Simulation summary

Calculations on the reaction O-Sn(OMe)3* + NH3 → O-Sn(NH2)(OMe)2* + MeOH (co-reactant's ligand exchange; following O-H* + Sn(OMe)4 → O-Sn(OMe)3* + MeOH; the grafted Sn is bonded to one O and one OH of the surface) on (101) surface of α-cristobalite SiO2 with 4.9 Q³ silanols per nm² (cell area 1.63 nm²) with r2SCAN+rVV10 (remark: this method missed its lab check on barriers) yield an E(TS) − E(adsorbed reactants) of 0.70 eV, a barrier height measured from the separated reactants of -0.48 eV, a reverse energy barrier from the product state before desorption of 0.03 eV and an overall activation energy (maximum energy increase from any state to any later state, including desorption) of 1.69 eV.
With r2SCAN+rVV10, we obtain for the etch step (*Ge)2(*GeH)GeH + H(g) → (*Ge)(*GeH)GeH2 + *Ge• (H• breaking the Ge-Ge back bond) on Ge(100)-(2×1) surface with every surface dimer terminated by one H per atom (1.28 nm² supercell) (remark: this method missed its lab check on barriers; no saddle was found; semilocal DFT tends to lower or remove radicals' barriers) an activation energy referenced to the starting configuration of the path of 0.00 eV.
With HSE06-D3(BJ)//r2SCAN+rVV10, we obtain for the reaction Si-H* + Zr(NEtMe)4 → Si-NEtMe* + ZrH(NEtMe)3 (ligand's swap with surface hydrogen) on Si(100)-(2×1), with one H on each dimer atom (1.18 nm² cell) (remark: not checked against measurements; crowded by its periodic images; the saddle covers only part of the step) an E(TS) − E(adsorbed reactants) of 0.92 eV, a barrier height measured from the separated reactants of -0.11 eV and a reverse energy barrier from the product state before desorption of 0.65 eV.